Computed values

| formula | space group | case | functional | result |
|---|---|---|---|---|
| ScFe2Ir4Zn | P4/mmm | (112) surface plane | r2SCAN | WF 4.60 eV |
| Hf2TcPd | Fm-3m | - | PBEsol+DMFT at 600 K with a fixed double counting | relative DMFT spectral weight of the magnetic ions at the poorer gap edge (taken as 0 for no gap or a gap set by a wide band) 0.00 % |
| ScPtGe2As5 | P-1 | - | r2SCAN+rVV10 | mean atomic volume 21.7 Å^3/atom |
| NaGdCr4S8 | Pmn2_1 | - | HSE06 | calculated minimum vertical gap between the valence and conduction bands 1.43 eV |
| OsSb2O6 | C2/c | - | HSE06 | mean atomic volume 12.8 Å^3/atom |
| Nb4BeSi | P4/mcc | (111) surface plane | r2SCAN | surface energy 2.75 J/m^2 |
| YPt5Al2 | I4/mmm | - | r2SCAN | volumetric mass density 14.70 g/cm3; energy relative to competing phases -43 meV per atom; atomisation energy per atom 6.10 eV atom⁻¹; total density of states (TDOS) at E_F 0.19 per eV per atom |
| LaCr2B3 | P-3m1 | - | r2SCAN | maximum local magnetic moment 2.94 μ_B; volume magnetization μ_0M 0.00 T; energy of the lowest non-ferromagnetic order relative to the ferromagnetic state -415.9 meV per magnetic atom |